| formula | space group | case | method | remark | computed minimum direct band gap [eV] | experiment |
|---|---|---|---|---|---|---|
| rhombohedral La2ScAlO6 | R-3, No. 148 | - | HSE03 | - | 5.953 | - |
| monoclinic ordered In0.75Ga0.25Te0.5Se0.5 | Cm, No. 8 | -1.5% strain along [100], no Poisson relaxation | LDA | doubtful: the gap is so narrow that the bands may be crossed or inverted | 0.135 | - |
| γ-indium(II) selenide | - | - | PBEsol | - | 0.202 | smallest direct gap 1.35 eV (rhombohedral) |
| pyrochlore AgTaO3 | Fd-3m | - | PBEsol | - | 1.489 | - |
| trigonal PbSi5C6 | P31m, No. 157 | - | GFN1-xTB (tight binding) | - | 3.057 | - |
| tetragonal ordered Mg0.5Cd0.5Te | P-4m2, No. 115 | - | GLLB-SC | - | 2.522 | - |
| LiBaGaP2 | I-4m2 | +2% uniaxial strain along [001] | HSE06@PBE | - | 1.353 | - |
| BaAl2ZrO6 | R32 | - | PBE0@PBE | - | 5.721 | - |
| ordered In0.5Ga0.5S0.25Se0.75 | - | 2D sheet | HSE06@PBE | - | 2.502 | - |
| cubic Rb4SeS4 | P-43m, No. 215 | - | HSE06@PBE | - | 1.872 | - |
| tetragonal sodium lanthanum titanate (NaLaTi2O6) | P4/mmm, No. 123 | - | r2SCAN+rVV10 | - | 2.589 | - |
| HfPI | P3m1 | - | GW (G0W0 from LDA) | - | 2.730 | - |
| hexagonal ordered Sr0.5Ca0.5O | P-6m2, No. 187 | under uniaxial strain of +2% in the [1-100] direction | WC | - | 3.208 | - |
| ordered In0.5Ga0.5Se0.5Te0.5 | - | 2D sheet, under an in-plane biaxial strain of -1.2% | PBE0@PBE | - | 1.750 | - |
| ordered SnS1.8Se0.2 | - | 2D sheet, under an in-plane biaxial strain of +1% | HSE06@PBE | - | 1.971 | - |
| cubic KLaHfTiO6 | F-43m, No. 216 | - | HSE06 | - | 3.890 | - |